InGaSb2 in Cm was studied in PET-OMAD-S (machine-learned potential), where its energy of formation equals -0.08 eV per atom. trigonal HgCdS2 in #156 was studied in SevenNet-0 (machine-learned potential), where its energy of formation equals -0.38 eV per atom.